Calculated properties

We ran transition-state theory with Eckart tunneling on ωB97M-V//ωB97X-D3(BJ) on the gas-phase reaction Hf(CH3)2Cp2 + cyclo[NHSiH2NHSiH2] → Hf(cyclo[NSiH2NHSiH2])(CH3)Cp2 + CH4 (second reactant: a molecular model of a silazane ring of two Si; surface modeled: silicon nitride) (remark: not checked against measurements; a structure keeps a stray imaginary mode) and found that its log10 of the per-collision reaction probability at 100 °C in the high-pressure limit is -13.7, its log10 of the per-collision reaction probability at 200 °C in the high-pressure limit is -12.4, its log10 of the per-collision reaction probability at 300 °C in the high-pressure limit is -11.6 and its log10 of the per-collision reaction probability at 400 °C in the high-pressure limit is -11.0.

When a dangling bond of N3≡Ga• type near the Al₀.₂₅Ga₀.₇₅N(0001)/Al₂O₃ interface (0.9 Å into the Al0.25Ga0.75N from interface 1, the Ga face, (0001), of Al0.25Ga0.75N against Al2O3, total charge 0, reaction: Ga• + NH3 → Ga-NH2 + H) is calculated with HSE06 (remark: one path at one site in one model; the released atom ends up bonded, not free; not checked against measurements), the reverse energy barrier is 0.40 eV.

When the reaction SiO* → O* + Si* on Ru/Si-terminated CsCl-type RuSi(110) is calculated with harmonic transition-state theory on RPBE//rev-vdW-DF2, the base-10 logarithm of the per-site reverse rate constant in s⁻¹ at 300 °C and unit coverages is 9.3 and the log10 of the fraction of gas-phase collisions with the surface that lead to reaction at 300 °C is -0.5.

When P on Zn's site in zinc-blende ZnSe (F-43m) is calculated with HSE06, the E_ZPL (hole capture, initial charge 0) is 1.54 eV, the lattice relaxation energy for hole capture by the 0 charge state is 0.90 eV, the mean phonon energy ħω for hole capture at q = 0 is 12 meV, the Huang–Rhys factor S (lower bound, hole capture, q = 0) is 74.5, the classical barrier ΔEb for non-radiative hole capture in the 0 charge state is 0.11 eV and the luminescence band maximum for radiative capture of a hole by the defect with charge 0 is 0.64 eV.